DFT results

With GGA-PBEsol, we obtain for the band of the antisymmetric C-H stretch of CH3 bonded to C (2 modes per cell) at the reacting site after the step O-H* + Hf(MeCp)2Me(OMe) → O-Hf(MeCp)Me(OMe)* + MeCpH on α-cristobalite SiO2(101) surface with 4.9 single silanol groups per nm² (1.6 nm² cell) (remark: not checked against measurements; the product may have lower forms) an infrared intensity (per cell, field normal to the surface) of 0.9 km/mol.